Simulation summary

TASK run on H6NC2OCl [P2_1/m, #11], P_C (next to 3 H), 1 in 8 finished: net magnetic moment of the simulation cell (spin only) = 0.996 μ_B, largest atomic spin magnetic moment = 0.249 μ_B
rVV10 run on AgNCO [P21/m], Sn substituting for N, 1 in 8 finished: net magnetic moment of the simulation cell (spin only) = 1 μ_B, largest atomic spin magnetic moment = 0.103 μ_B